Computed values

(110) NbTaCu6S8 surface [P-4m2, #115], terminated by a half-occupied layer of Cu, with 4 S beneath, from the bulk band edges by r2SCAN => ionization energy 4.76 eV